Compound & System & Theory & Remark & Infrared intensity (per cell, field normal to the surface) [km/mol] \\
\hline
hydroxylated α-cristobalite SiO2(101) (single silanols, 4.9 OH/nm²) & band of the C-C stretch of CH bonded to two C and Ru (mixed with the bend of CH bonded to two C and Ru; the higher in wavenumber of 2 such; 2 modes per cell) at the reacting site after the step O-H* + RuCpEt(CO)2 → O-Ru(C5H5)(CO)2* + C2H6, 1.6 nm² cell & r²SCAN+rVV10 & not checked against measurements; the product may have lower forms & 0.5 \\